DFT results

Task: estimate the PET-OMat-S (machine-learned potential) result for a neutral Se interstitial in CuGeAsSe (R3m) (28-atom cell, from the pure elements).
Answer: ΔEf 1.59 eV

Q: What does HSE06 give for a (100)-oriented perovskite InCrO3 surface (t_film = 8.0 Å) (remark: not the ground state)?
A: The EA is 4.25 eV.

Q: What does PBEsol give for Ta6SbAs8P3 (P1, #1) (near configuration) (remark: doubtful: the reference from which the result counts may be unsound)?
A: The defect–defect interaction energy (negative if attractive) is -0.046 eV.

Q: What does PET-OMat-S (machine-learned potential) give for a (10-10)-oriented Pb2CdTe3 surface (P-3m1, #164) (t_film = 11.6 Å)?
A: The specific surface energy is 0.24 J/m².

Task: estimate the r2SCAN+rVV10 result for neutral nitrogen in an interstitial position in Mg14MnGa (P-6m2, #187) (48-atom supercell, elemental reference states) (remark: doubtful: it includes the strain energy of another functional's geometry).
Answer: ΔEf -1.70 eV

Q: What does r²SCAN give for a gallium-on-silicon substitution (next to 3 Fe) in Zr3FeSi3 (C2/m, #12) (1 out of 18)?
A: The substitution energy E_sub is 1.11 eV.

Q: What does HISS give for TiVPd4 (C2/m)?
A: The theoretical band gap is 0.00 eV.

Task: estimate the PBEsol+U result for a titanium-on-iodine substitution (site 2 of 2) in a sheet of LiInI4O12 (1 out of 8) (remark: doubtful).
Answer: EA 5.78 eV

Task: estimate the LDA result for the (110) surface of Al2SiTe (I-42d) (14.7 Å film) (remark: doubtful: it includes the strain energy of another functional's geometry).
Answer: specific surface energy 0.78 J/m²

Q: What does MS0 give for a freestanding sheet of YHBrI (P-3m1, #164) (1 layer thick)?
A: The harmonic average of the effective mass of holes over crystal directions is 1.915 m_e.

Q: What does PBEsol give for a (100)-oriented AuCu2SiS4 surface (I-42m, #121) (t_film = 10.7 Å)?
A: The density of electronic states g(E) within roughly 0.2 eV on either side of the Fermi level is 0.634 states/eV per atom.

Task: estimate the HSE06 result for a (110)-oriented V4WIr5 surface (P4/mmm, #123) (t_film = 5.8 Å) (remark: doubtful: it includes the strain energy of another functional's geometry).
Answer: specific surface energy 3.45 J/m²

Q: What does AM05 give for an aluminum-on-silicon substitution in Ba3SiO5 (P-43m, #215) (1 out of 4)?
A: The net μ_spin per cell is 1 Bohr magnetons and the maximum atom-resolved spin moment is 0.219 Bohr magnetons.

Task: estimate the PBEsol result for Ti4Ir4Si3Ge (Pm).
Answer: average volume per atom 14.5 A^3/atom

Task: estimate the r2SCAN+rVV10 result for a (100)-oriented MoIr2Co surface (I4/mmm, #139) (t_film = 7.6 Å).
Answer: density of electronic states g(E) within roughly 0.2 eV on either side of the Fermi level 0.905 states/eV per atom, electron spin polarization in an energy window around EF 0.91 % and maximum atom-resolved spin moment 2.068 Bohr magnetons

Task: estimate the vdW-DF3-opt2 result for SrCu3Ge2 (C2/m, #12).
Answer: density of electronic states g(E) within roughly 0.4 eV on either side of the Fermi level 0.406 states/eV per atom

Q: What does PET-OMat-S (machine-learned potential) give for a (111)-oriented L12 ScRh3 surface (t_film = 9.0 Å)?
A: The specific surface energy is 1.68 J/m².

Q: What does PET-OMat-S+D3(BJ) (machine-learned potential) give for Hf2TiS5Se (Cm, #8)?
A: The ΔEf is -1.54 eV atom⁻¹.

Task: estimate the r2SCAN+D3(BJ) result for a neutral Pt vacancy (site 2 of 2) in HfPt3Se8 (P-3m1) (36-atom cell).
Answer: density of electronic states g(E) within roughly 0.4 eV on either side of the Fermi level 0.298 states/eV per atom

Task: estimate the r²SCAN result for a neutral plutonium-on-platinum antisite in PuPt (Cmcm, #63) (24-site supercell, μ_Pt at the Pt-rich limit) (remark: doubtful: it includes the strain energy of another functional's geometry).
Answer: ΔEf 5.04 eV

Q: What does r²SCAN give for lenaite (AgFeS2)?
A: The maximum atom-resolved spin moment is 3.473 Bohr magnetons.

Q: What does HSEsol give for a (0001)-oriented film of AuCu2Sn4 (thickness ≈ 9 Å, indices referred to the ordered cell) (remark: doubtful)?
A: The work function is 4.48 eV.

Q: What does PBEsol give for a (010)-oriented film of AlCu (thickness ≈ 8 Å, indices referred to the ordered cell)?
A: The work function is 4.66 eV.

Task: estimate the r2SCAN+D3(BJ)-ATM result for BiSO (I4/mmm).
Answer: ΔEf -0.94 eV atom⁻¹